DFT results

[r2SCAN meta-GGA] SiC (P63mc), B on C's site at the single Shockley stacking fault (4,2) on (0001), 6H polytype, Zhdanov numbers counted towards the Si face, charge -1 (remark: not checked against measurements): dopant segregation energy at the site closest to the fault plane, taken from the side of the polar fault with the lower dopant energy, negative values meaning segregation is favored = -0.041 eV
[PBEsol on rescaled r2SCAN geometries (VASP)] Ge (#227), H interstitial at the (111) intrinsic stacking fault, defect charge of +1 (remark: not checked against measurements): segregation energy for the most stable site in the planar fault, with negative values meaning binding = -0.067 eV
[HSE06 on r2SCAN geometries] GaN (#186), P substituting for N at a prismatic stacking fault (PSF) on (11-20), fault vector 1/2[1-101], defect charge q = 0 (remark: not checked against measurements): ΔE_seg (site adjacent to the fault plane, nearest position, negative = segregation favored) = -0.214 eV
[PBEsol on rescaled r2SCAN geometries (VASP)] Al (Fm-3m), La on Al's site at the intrinsic stacking fault on (111) (remark: not checked against measurements): ΔE_seg (site adjacent to the fault plane, nearest position, negative = segregation favored) = -0.417 eV
[PBEsol on r2SCAN geometries] ZnSe (#216), substitutional Ga on the Zn site at the (111) intrinsic stacking fault, defect charge of +1 (remark: not checked against measurements): dopant segregation energy at the site closest to the fault plane, taken from the side of the polar fault with the lower dopant energy, negative values meaning segregation is favored = 0.003 eV, dopant segregation energy at the most favorable site near the fault, taken from the side of the polar fault with the lower dopant energy, negative values meaning segregation is favored = -0.002 eV
[PBEsol on r2SCAN geometries] TiSi2 (Fddd), B on Si's site at the stacking fault on (001), with a shift of 1/4[110], axes b < a < c (remark: not checked against measurements): ΔE_seg (site adjacent to the fault plane, nearest position, negative = segregation favored) = 0.109 eV, segregation energy at the lowest-energy site near the fault (negative = bound) = 0.034 eV
[r2SCAN (VASP)] GaP (#216), P vacancy at the (111) intrinsic stacking fault, defect charge of +1 (remark: not checked against measurements; a lower structure may be missing; uncertain by about 0.005 eV from the potential step across the fault): dopant segregation energy at the site closest to the fault plane, taken from the side of the polar fault with the lower dopant energy, negative values meaning segregation is favored = -0.077 eV
[PBEsol on r2SCAN geometries] W (#229), W-site Os at the energy barrier top for 1/2[11-1] shear on (112) (remark: not checked against measurements): ΔE_seg (site adjacent to the fault plane, nearest position, negative = segregation favored) = -0.871 eV